{"formula": "Zr2AuAg", "sg": "P4mm", "xc": "r²SCAN", "formation energy per atom [eV/atom]": -0.4}
{"formula": "CsRu2AsP", "sg": "Cmcm", "xc": "PBEsol", "formation energy per atom [eV/atom]": -0.5}
{"formula": "BaSrLi2Bi2Te6", "sg": "Pm", "xc": "HSE06", "formation energy per atom [eV/atom]": -1.0}
{"formula": "Ag2CuSn", "sg": "Pmmn", "xc": "r2SCAN+D3(BJ)", "remark": "doubtful: it includes the strain energy of another functional's geometry", "formation energy per atom [eV/atom]": 0.1}
{"formula": "Pd3CuZn", "sg": "Cmcm", "xc": "r2SCAN+SOC", "formation energy per atom [eV/atom]": -0.3}
{"formula": "Y2CuAgSe4", "sg": "Pm", "xc": "PBEsol", "formation energy per atom [eV/atom]": -1.2}
{"formula": "Pb2SBr2", "sg": "Cmcm", "xc": "rev-vdW-DF2", "formation energy per atom [eV/atom]": -0.9}
{"formula": "Sr2MgSn", "sg": "Fm-3m", "xc": "r²SCAN", "formation energy per atom [eV/atom]": -0.5}
{"formula": "FrRb2Br3", "sg": "P-3m1", "xc": "HSE06", "formation energy per atom [eV/atom]": -1.9}
{"formula": "LaAuGaAl2", "sg": "Imm2", "xc": "r²SCAN", "formation energy per atom [eV/atom]": -0.7}
{"formula": "BaSeAsPO8", "sg": "Cm", "xc": "BLYP+D3", "formation energy per atom [eV/atom]": -1.6}
{"formula": "Sc6FeCoAg4", "sg": "Amm2", "xc": "TM", "remark": "doubtful: it includes the strain energy of another functional's geometry", "formation energy per atom [eV/atom]": -0.2}
{"formula": "ScCuSnS3", "sg": "Cmc21", "xc": "TM", "remark": "doubtful: it includes the strain energy of another functional's geometry", "formation energy per atom [eV/atom]": -1.1}
{"formula": "La4In3GaO12", "sg": "P-1", "xc": "HSE06", "formation energy per atom [eV/atom]": -2.7}
{"formula": "Ca3Mg4La", "sg": "P4/mmm", "xc": "HSE06", "remark": "doubtful: it includes the strain energy of another functional's geometry", "formation energy per atom [eV/atom]": -0.1}
{"formula": "MgHg2Zn2Te5", "sg": "R3m", "xc": "r²SCAN", "formation energy per atom [eV/atom]": -0.5}
{"formula": "Nb5Ru3", "sg": "Cmmm", "xc": "MS-PBEl", "remark": "doubtful: it includes the strain energy of another functional's geometry", "formation energy per atom [eV/atom]": -0.3}
{"formula": "Ti2VTa3Ge3", "sg": "Amm2", "xc": "r²SCAN", "formation energy per atom [eV/atom]": -0.5}
{"formula": "Pt10In5Ga", "sg": "P2/m", "xc": "PBEsol", "formation energy per atom [eV/atom]": -0.4}
{"formula": "CoNi3Cu2", "sg": "P4mm", "xc": "GAM", "remark": "doubtful: it includes the strain energy of another functional's geometry", "formation energy per atom [eV/atom]": 0.1}
{"formula": "Ti2Si", "sg": "P63/mmc", "xc": "PET-OMAD-S+D3(BJ) (machine-learned potential)", "formation energy per atom [eV/atom]": -0.8}
{"formula": "WMoP2Sb2", "sg": "Cm", "xc": "PBEsol", "formation energy per atom [eV/atom]": -0.2}
{"formula": "hexagonal gallium(III) sulfide", "xc": "LDA", "remark": "doubtful: it includes the strain energy of another functional's geometry", "formation energy per atom [eV/atom]": -0.8, "experiment": "Ga2S3 (Cc): formation enthalpy -122.8 kcal/mol (298 K)"}
{"formula": "Ta2Ru", "sg": "P4/mmm", "xc": "r2SCAN+D3(BJ)", "formation energy per atom [eV/atom]": -0.3}
{"formula": "Ta5Mo4Co", "sg": "P4/mmm", "xc": "PBEsol", "formation energy per atom [eV/atom]": -0.2}
{"formula": "La2Fe2P2N", "sg": "C2/m", "xc": "PET-OMat-S (machine-learned potential)", "formation energy per atom [eV/atom]": -1.1}
{"formula": "Ni2AuIn", "sg": "I-4m2", "xc": "MACE-MPA-0 (machine-learned potential)", "formation energy per atom [eV/atom]": 0.0}
{"formula": "Au7Cd2Ag", "sg": "Cm", "xc": "N12", "formation energy per atom [eV/atom]": -0.1}
{"formula": "BaAg2GeS4", "sg": "I-42m", "xc": "LDA", "remark": "doubtful: it includes the strain energy of another functional's geometry", "formation energy per atom [eV/atom]": -0.8}
{"formula": "Y2CuAs2", "sg": "P63/mmc", "xc": "r²SCAN", "formation energy per atom [eV/atom]": -1.4}
{"formula": "La4PdZn", "sg": "P4/mcc", "xc": "vdW-DF2", "remark": "doubtful: it includes the strain energy of another functional's geometry", "formation energy per atom [eV/atom]": -0.3}
{"formula": "AuCu4Mg3Zn", "sg": "Fmm2", "xc": "WC", "remark": "doubtful: it includes the strain energy of another functional's geometry", "formation energy per atom [eV/atom]": -0.1}